Simulation summary

## CaPtSiGe2 in I4mm, Cd substituting for Ca, 1 in 5
r2SCAN meta-GGA results
lattice constant a: 4.314 Å
lattice constant c: 10.17 Å
mean distance from the doped site to its 18 nearest neighbours: 3.374 Å
change in volume per atom: -0.340 %